Computed values

Formula; Symmetry; System; Method; Result
FeAlN2F6; Ima2; -; r2SCAN+U; magnetic moment per atom 0.0 μB/atom
NaNi2P2; P4/mmm; -; r2SCAN+rVV10; mean atomic volume 14 Å3/atom
LaPtSb; P63/mmc; -; PBE; mean atomic volume 26 Å3/atom
BiTh2ON; I-4m2; -; r2SCANh; magnetic moment per atom 0.0 μB/atom
GdBi2O4Cl; P4/mmm; -; r2SCAN; "largest site-resolved magnetic moment 6.89 μB; magnetisation μ0M 0.00 T; E(lowest non-FM order) − E(FM) -1 meV per magnetic atom"
BaTcCl6; I-4; -; r2SCAN+rVV10; magnetic moment per atom 0.0 μB/atom
Ni3PdS4; P42/m; compare: mixture; PBEsol against the same mixture; PBEsol energy relative to the mixture of competing phases 44 meV atom⁻¹
CdCoTc2O6; Pmc21; -; r2SCAN+U; magnetic moment per atom 0.0 μB/atom
Sc4Rh7P6; Im-3m; -; PBE; mean atomic volume 15 Å3/atom
KAgH2; I4/mcm; -; r2SCAN; magnetic moment per atom 0.0 μB/atom
GeB4O7; P1; -; r2SCAN; "density 3.72 g cm⁻³; decomposition energy (negative if stable) 36 meV atom⁻¹; cohesive energy of the solid 6.36 eV per atom"
MgTi2Ag2; I4/mmm; -; r2SCAN; incompressibility 96 GPa